DFT results

| crystal | case | method | remark | result |
|---|---|---|---|---|
| non-crystalline In–Ga–Zn oxide with [In]:[Ga]:[Zn] = 1:3:6 | Ga atom (with a share of the trapped electrons; neighbours O at 1.85, 1.94 and 1.97 Å; nearest metal Ga at 2.58 Å; 1.32 Å from the defect) at an O vacancy (charge 0; the missing O was bonded to 2 Ga and 1 Zn; nearest metals Ga at 1.3 Å, Ga at 1.3 Å, Zn at 3.0 Å, Zn at 3.0 Å and Zn at 3.5 Å) | r2SCAN meta-GGA | not checked against measurements; a learned potential made the glass; includes a lasting rearrangement of the glass; with the core hole its sign may differ | initial-state Ga 1s binding-energy shift (relative to its element's mean in the defect-free film) 0.04 eV; initial-state Ga 1s binding-energy shift (relative to the same atom without the defect) 0.13 eV |
| amorphous In-Ga-Zn oxide (In:Ga:Zn = 3:1:1) | Ga atom (bonded to 4 O; 3.81 Å from the defect) at interstitial H (charge -1; as a hydroxyl; nearest metals Zn at 2.3 Å, Zn at 2.5 Å, In at 2.5 Å, In at 2.8 Å and Ga at 3.0 Å) | LAK on r²SCAN geometries | such values missed their lab check; a learned potential made the glass; metals trap two of the electrons, and in HSE06 such forms are almost never as stable as charge +1; includes a lasting rearrangement of the glass | quadrupole coupling C_Q of ⁷¹Ga -9.9 MHz |
| diamond cubic silicon | Co interstitial defect, total magnetic moment 2 μB for q = +1 and 1 μB for q = 0 | HSE06 hybrid DFT | the spin is unsure; a lower electronic state was found; such barriers missed their lab check, and real ones can be far lower | classical capture barrier from the configuration-coordinate curves (electron capture at charge +1) 0.02 eV |
| an isolated pair of neutral Mg and Fe atoms | lowest electronic state found, relative to the separate atoms | scalar-relativistic PBE0 | not checked against measurements | interaction energy (0.45 Å apart) 855.0 eV; interaction energy (0.5 Å apart) 626.0 eV; interaction energy (0.6 Å apart) 361.1 eV; interaction energy (0.7 Å apart) 224.7 eV; interaction energy (0.8 Å apart) 143.5 eV; interaction energy (0.9 Å apart) 90.39 eV |
| Sn adsorbed on free-standing monolayer 1T-SnSe<sub>2</sub> | - | HSE06 hybrid DFT | such sites, shapes and spins missed their lab check | net spin moment (charge +2) 0.0 μB; net spin moment (charge +1) 1 μB; net spin moment (charge 0) 0.0 μB |
| gaseous Mo(cod)(CO)4⁻ | doublet, anion of: tetracarbonyl(1,5-cyclooctadiene)molybdenum | ωB97X-D3(BJ) | - | zero-point energy 5.836 eV |
| free pair of neutral xenon and gold atoms | screened-to-unscreened ratio of the internuclear potential, for the lowest state found | scalar-relativistic r²SCAN | not checked against measurements | screening function (1.5 Å apart) 0.000997; screening function (1.6 Å apart) 0.000698; screening function (1.8 Å apart) 0.000331; screening function (2 Å apart) 0.000146; screening function (2.2 Å apart) 5.74e-05; screening function (2.4 Å apart) 1.73e-05 |
| amorphous ternary oxide containing indium and gallium in a mole ratio of 1 to 1 | Ga atom (bonded to 4 O; 2.87 Å from the defect) at interstitial H (charge +1; as a hydroxyl; nearest metals Ga at 2.4 Å, In at 2.6 Å, Ga at 2.9 Å, In at 3.0 Å and In at 3.2 Å) | r2SCAN meta-GGA | such values missed their lab check; a learned potential made the glass | quadrupole coupling C_Q of ⁷¹Ga 11.9 MHz; field-gradient asymmetry η 0.35 |